Computed values

Crystal  Symmetry  Case  Method  Defect formation energy [eV]
orthorhombic Ga₂VO₄  Imma, no. 74  neutral vacant oxygen site, O-rich growth conditions  DFT (r2SCAN)  4.3
tetragonal Mg₂CdZnO₄  I-42m, no. 121  neutral vacant oxygen site, O-rich growth conditions  DFT (r2SCAN)  4.4
tetragonal BaGaN  P4/nmm, no. 129  neutral vacant nitrogen site, N-rich growth conditions  DFT (r2SCAN)  1.3
monoclinic ordered Hf₁.₅Zr₀.₅N  C2/m, no. 12  neutral vacant nitrogen site, N-rich growth conditions  DFT (r2SCAN)  4.1
orthorhombic lanthanum lutetium oxide  Pnma, no. 62  neutral vacant lanthanum site, La-rich growth conditions  DFT (r2SCAN)  12.4
rhombohedral KBa₃Pt₈  R3m, no. 160  neutral vacant barium site, Ba-rich growth conditions  DFT (r2SCAN)  2.5
CdZn3Te4  P-4m2  neutral Te vacancy, Te-rich  r²SCAN+rVV10  2.6
cubic Nb₆FeRh  Pm-3, no. 200  neutral vacant rhodium site, Rh-rich growth conditions  r²SCAN+rVV10  5.0